DFT results

Task: estimate the r2SCAN result for a Fe3Co4Si(211) slab (Im-3m).
Answer: work function 4.34 eV

Q: What does r2SCAN give for a Ti2SnN(10-12) slab (P63/mmc)?
A: The work function is 3.55 eV.

Q: What does r2SCAN give for a Hf2GaAl(111) slab (P4/mmm)?
A: The work function is 4.21 eV.

Q: What does r2SCAN give for a Pt8Pb(101) slab (I4/mmm)?
A: The work function is 4.83 eV.

Q: What does r2SCAN give for a La2NiGa2(010) slab (Cmcm) (spin-paired calculation)?
A: The work function is 2.26 eV.

Q: What does r2SCAN give for an IrPt3Si2(101) slab (I-42d)?
A: The work function is 4.97 eV.

Q: What does r2SCAN give for a Cr3B4(121) slab (Immm)?
A: The work function is 4.95 eV.
In experiments on Cr3B4 (Immm), the work function is 3.14 eV (298 K).

Task: estimate the PBEsol result for the (10-10) surface of nickeline (NiAs) (P63/mmc) (spin-paired calculation).
Answer: work function 4.86 eV